Computed values

## ZrBaB2O6 (C2)
r²SCAN results
computed bandgap: 3.34 eV

## LuRbO2 (P6_3/mmc)
r2SCANh results
computed bandgap: 4.97 eV

## alpha-MnS (Fm-3m)
r2SCANh results
computed bandgap: 2.76 eV

## ReLiO4 (P31c)
r2SCAN+rVV10 results
computed bandgap: 4.90 eV